In₂Te₂S in Cc, no. 9 / r²SCAN / formation energy: -0.53 eV/atom